Computed values

- CsTlClBr (P4mm), (110) surface, 3.4 Å film: HSE06@PBE ionisation energy 5.87 eV
- BSb (boron antimonide) (F4̄3m), (110)-oriented surface, 9.3-Å-thick slab: DFT-PBE ionisation energy 4.69 eV